Simulation summary

* Pd9Ga2Bi (space group P4/mmm): r2SCAN meta-GGA Fermi-level density of states 0.68 per eV per atom